A neutral missing S atom (VS) (5-fold site) in S5 Sn4 (space group No. 87) (36-atom cell) was studied in DFT (r2SCAN), where its mean outward NN displacement Δr around the defect equals -0.067 Å and its largest displacement magnitude among host-lattice atoms equals 0.585 Å. Within r²SCAN+D3(BJ), a neutral missing Te atom (VTe) (site 8 of 8) in Pd3 Se2 Te8 Ti2 (space group No. 156) (45-atom cell) is found to have a mean outward NN displacement Δr around the defect of 0.374 Å and a largest displacement magnitude among host-lattice atoms of 0.406 Å. A neutral W vacancy (site 2 of 3) in VW3N4 (space group Pmm2) (32-atom cell) was studied in DFT (r2SCAN), where its mean outward NN displacement Δr around the defect equals 0.065 Å and its largest displacement magnitude among host-lattice atoms equals 0.097 Å. A neutral missing Ba atom (VBa) (site 2 of 2) in Ba3 O9 Sn1 Ti2 (space group No. 164) (30-atom cell) was studied in DFT (r2SCAN), where its mean outward NN displacement Δr around the defect equals 0.016 Å and its largest displacement magnitude among host-lattice atoms equals 0.092 Å. A neutral missing Ga atom (VGa) (8-fold site) in Co4 Ga3 Mn1 (space group No. 47) (32-atom cell) was studied in DFT (r2SCAN), where its mean outward NN displacement Δr around the defect equals -0.112 Å and its largest displacement magnitude among host-lattice atoms equals 0.160 Å. Within DFT (r2SCAN), neutral antisite Ti on the Cu sublattice (TiCu) in Al1 Cu1 Ti4 (space group No. 123) (24-atom cell) is found to have a mean outward NN displacement Δr around the defect of 0.026 Å and a largest displacement magnitude among host-lattice atoms of 0.057 Å. Within DFT-PBEsol, a neutral missing Se atom (VSe) (next to 1 Bi and 2 In) in Bi2 Cl1 In1 Se4 (space group No. 12) (24-atom cell) is found to have a mean outward NN displacement Δr around the defect of 0.439 Å and a largest displacement magnitude among host-lattice atoms of 0.455 Å. A neutral missing N atom (VN) (site 3 of 4) in Al6 N4 P1 Sb1 (space group No. 8) (24-atom cell) was studied in DFT (r2SCAN), where its mean outward NN displacement Δr around the defect equals 0.093 Å and its largest displacement magnitude among host-lattice atoms equals 0.384 Å. Neutral antisite Al on the Ti sublattice (AlTi) in Al3 Nb1 Ru6 Ti2 (space group No. 164) (36-atom cell) was studied in DFT (r2SCAN), where its mean outward NN displacement Δr around the defect equals -0.026 Å and its largest displacement magnitude among host-lattice atoms equals 0.039 Å. A neutral missing Zr atom (VZr) (4-fold site) in O8 Pb1 Zr3 (space group No. 121) (24-atom cell) was studied in hybrid DFT (HSE06), where its mean outward NN displacement Δr around the defect equals 0.071 Å and its largest displacement magnitude among host-lattice atoms equals 0.331 Å. Within DFT (r2SCAN), a neutral Bi-on-In antisite in Pt9In2Bi (space group P4/mmm) (24-atom cell) is found to have a mean outward NN displacement Δr around the defect of 0.036 Å and a largest displacement magnitude among host-lattice atoms of 0.085 Å. A neutral Pt vacancy in Sc4Pt2AuAg (space group R-3m) (32-atom cell) was studied in DFT (r2SCAN), where its mean outward NN displacement Δr around the defect equals -0.007 Å and its largest displacement magnitude among host-lattice atoms equals 0.063 Å. Neutral antisite As on the Al sublattice (AsAl) (site 1 of 5) in Al5 As5 Ga1 Sb1 (space group No. 156) (48-atom cell) was studied in DFT (r2SCAN), where its mean outward NN displacement Δr around the defect equals 0.130 Å and its largest displacement magnitude among host-lattice atoms equals 0.137 Å. A neutral missing Si atom (VSi) (site 3 of 4) in Mo2 Si3 Ti3 (space group No. 38) (32-atom cell) was studied in DFT (r2SCAN), where its mean outward NN displacement Δr around the defect equals -0.008 Å and its largest displacement magnitude among host-lattice atoms equals 0.282 Å. Within DFT (r2SCAN), a neutral missing S atom (VS) (3-fold site) in Ca1 Rb2 S4 Zn2 (space group No. 12) (36-atom cell) is found to have a mean outward NN displacement Δr around the defect of -0.214 Å and a largest displacement magnitude among host-lattice atoms of 0.367 Å. Within DFT (r2SCAN), a neutral missing Y atom (VY) (site 2 of 2) in B4 Ni1 Y1 (space group No. 139) (24-atom cell) is found to have a mean outward NN displacement Δr around the defect of -0.004 Å and a largest displacement magnitude among host-lattice atoms of 0.139 Å. Within DFT (r2SCAN), a neutral Rh vacancy in FeRh2S4 (space group I41/amd) (28-atom cell) is found to have a mean outward NN displacement Δr around the defect of 0.049 Å and a largest displacement magnitude among host-lattice atoms of 0.085 Å. Within DFT (r2SCAN), a neutral missing Ta atom (VTa) in In1 Nb1 Ta1 (space group No. 107) (27-atom cell) is found to have a mean outward NN displacement Δr around the defect of -0.019 Å and a largest displacement magnitude among host-lattice atoms of 0.123 Å. A neutral missing Sb atom (VSb) (5-fold site) in Hf1 Sb2 (space group No. 129) (24-atom cell) was studied in DFT (r2SCAN), where its mean outward NN displacement Δr around the defect equals 0.156 Å and its largest displacement magnitude among host-lattice atoms equals 0.210 Å. Within DFT (r2SCAN), a neutral missing N atom (VN) (site 3 of 4) in Ga1 In6 N8 Sc1 (space group No. 12) (32-atom cell) is found to have a mean outward NN displacement Δr around the defect of 0.017 Å and a largest displacement magnitude among host-lattice atoms of 0.118 Å. A neutral missing Sn atom (VSn) (site 2 of 3) in ordered SnS0.2Te0.8 (space group No. 12) (30-atom cell) was studied in DFT (r2SCAN), where its mean outward NN displacement Δr around the defect equals -0.005 Å and its largest displacement magnitude among host-lattice atoms equals 0.267 Å. Within DFT (r2SCAN), a neutral missing Ta atom (VTa) in C3 Mo2 Ta2 (space group No. 2) (28-atom cell) is found to have a mean outward NN displacement Δr around the defect of 0.011 Å and a largest displacement magnitude among host-lattice atoms of 0.111 Å. A neutral O vacancy (next to 2 Ru) in Ba3Ru2ZnO9 (space group P-3m1) (30-atom cell) was studied in DFT (r2SCAN), where its mean outward NN displacement Δr around the defect equals 0.147 Å and its largest displacement magnitude among host-lattice atoms equals 0.148 Å. Within DFT (r2SCAN), neutral antisite Pd on the Au sublattice (PdAu) (site 2 of 2) in Ag5 Au4 Pd1 (space group No. 123) (40-atom cell) is found to have a mean outward NN displacement Δr around the defect of -0.020 Å and a largest displacement magnitude among host-lattice atoms of 0.032 Å.